DFT results

crystal & space group & case & method & theoretical energy gap [eV] & experimental value \\
\hline
ScFeLa$_2$Se$_6$ & Fm-3m & in the unit cell of La$_2$FeAlSe$_6$ & PBEsol & 0.0 & - \\
AuCl$_3$ & P2$_1$/c & biaxially strained by +0.75% in the (001) plane & evGW0@r²SCAN & 3.5 & - \\
V$_2$Zr$_2$Ge$_3$ & C2/m & - & N12 & 0.0 & - \\
stannite-type ZnCu$_2$SiTe$_4$ & - & - & TASK & 1.0 & band gap 1.47 eV (stannite, 300 K, direct) \\
Ga$_5$InAg & P4/mmm & +2.4% biaxial strain in (110), no Poisson relaxation & HSEsol+SOC & 0.0 & - \\
TaHf$_5$ & P-62m & - & HSE06 & 0.0 & - \\
MnP-type MoAs & Pnma & [001], [010] shear strain component = +4.5% & PBEsol & 0.0 & - \\
Ti3Co5Al4 & Pmm2 & +4.5% biaxial strain in the (010) plane & PBEsol+DMFT & 0.0 & - \\
Na2Pt4SeS5 & Cm & - & SCAN & 1.3 & - \\
InLa$_2$O$_2$ & I4/mmm & biaxially strained by -1.6% in the (001) plane & HSE06 & 0.0 & - \\
Au$_3$Ge & Pmmn & - & BEEF-vdW & 0.0 & - \\
NbTaCr$_2$C$_4$ & Cmmm & - & HSE06 & 0.0 & - \\